{"compound": "NiSi (nickel monosilicide)", "space_group": "Pnma, No. 62", "system": "random distribution of Ga on the Si sublattice, 3.1 defects per 100 lattice sites, i.e. 6% of the Si sublattice", "method": "LDA on PBEsol geometries", "Fermi-level DOS per atom [states/(eV atom)]": 0.26}
{"compound": "RuAl (ruthenium aluminide)", "space_group": "Pm-3m, No. 221", "system": "random distribution of Sb on the Al sublattice, 6.1 defects per 100 lattice sites, i.e. 12% of the Al sublattice", "method": "r2SCAN on PBEsol geometries", "Fermi-level DOS per atom [states/(eV atom)]": 0.69}
{"compound": "TiSi2 (titanium disilicide)", "space_group": "Fddd, No. 70", "system": "random distribution of Nb on the Ti sublattice, 11.9 defects per 100 lattice sites, i.e. 36% of the Ti sublattice", "method": "r2SCAN on PBEsol geometries", "Fermi-level DOS per atom [states/(eV atom)]": 0.18}
{"compound": "Cu (copper)", "space_group": "Fm-3m, No. 225", "system": "random distribution of Re on the Cu sublattice, concentration of 2.9 per 100 host sites", "method": "PBEsol", "Fermi-level DOS per atom [states/(eV atom)]": 0.35}